First-principles data

Compound  Symmetry  Case  Theory  Result
ScMo2N3  P6_3/mmc, no. 194  (10-12) face  r²SCAN  work function 3.94 eV
K2Na3B3  I4/mmm, no. 139  -  r²SCAN  density 1.10 g/cm³; energy above competing phases 82 meV/atom; cohesive energy 2.91 eV/atom; states at Fermi level 0.32 per eV per atom